First-principles data

NbOS, two-dimensional structure by r2SCAN meta-GGA (remark: doubtful) -> electron work function 6.12 eV
zirconium tungsten molybdenum nitride (ZrWMo<sub>2</sub>N<sub>4</sub>) (P2/m), under 1.5 GPa by DFT-LDA -> electronic density of states near the Fermi level (within about 0.2 eV) 0.452 states/eV per atom
hafnium silicate (P2) by r2SCAN meta-GGA -> calculated lowest direct band-gap energy E<sub>dir</sub> 5.238 eV
rubidium lithium rhodium fluoride (Rb<sub>2</sub>LiRhF<sub>6</sub>) (P-3m1) by DFT (PBE) (remark: doubtful) -> conduction-band effective mass 5.43 m_e